Computed values

With LAK on r2SCAN geometries, we obtain for an O atom (bonded to 2 In, 1 Ga and 1 Zn; 3.23 Å from the defect) at an O vacancy (charge 0; the missing O was bonded to 2 Ga and 1 Zn; nearest metals Ga at 2.1 Å, Ga at 2.4 Å, Zn at 2.6 Å, In at 3.6 Å and In at 3.6 Å) in low-density amorphous InGaZnO$_4$ (4.75 g/cm³) (remark: such values missed their lab check; a learned potential made the glass) a NQCC C_Q for ¹⁷O of -2.36 MHz. Calculations on an O atom (bonded to 3 In and 1 Zn; 3.79 Å from the defect) at interstitial H (charge -1; as a hydroxyl; nearest metals Ga at 2.4 Å, Zn at 2.5 Å, In at 3.1 Å, Ga at 3.4 Å and Zn at 3.7 Å) in amorphous multicomponent oxide with In, Ga and Zn cations in a mole ratio of 1:3:2 with HSE06 on r2SCAN geometries (remark: such values missed their lab check; a learned potential made the glass; it may ionize in a larger cell; metals trap two of the electrons, and in HSE06 such forms are almost never as stable as charge +1) yield a NQCC C_Q for ¹⁷O of 2.56 MHz. With DFT (r2SCAN), we obtain for an O atom (bonded to 3 In; 3.54 Å from the defect) at an O vacancy (charge 0; the missing O was bonded to 3 In and 1 Ga; nearest metals Ga at 1.6 Å, In at 1.9 Å, In at 2.4 Å, In at 2.5 Å and In at 3.7 Å) in amorphous In-Ga mixed oxide with a molar In-to-Ga ratio of 3:1 (remark: such values missed their lab check; a learned potential made the glass) a NQCC C_Q for ¹⁷O of 5.71 MHz and a η$_Q$ of 0.45. With DFT (r2SCAN), we obtain for an O atom (bonded to 1 In, 1 Ga and 1 Zn; 2.76 Å from the defect) at an O vacancy holding one H (charge +1; as H on metal; the missing O was bonded to 2 In, 1 Ga and 1 Zn; nearest metals In at 2.1 Å, Zn at 2.2 Å, In at 2.2 Å, Ga at 2.5 Å and Zn at 3.0 Å) in amorphous multicomponent oxide with In, Ga and Zn cations in a mole ratio of 2:1:1 (remark: such values missed their lab check; a learned potential made the glass) a NQCC C_Q for ¹⁷O of 5.84 MHz and a η$_Q$ of 0.63.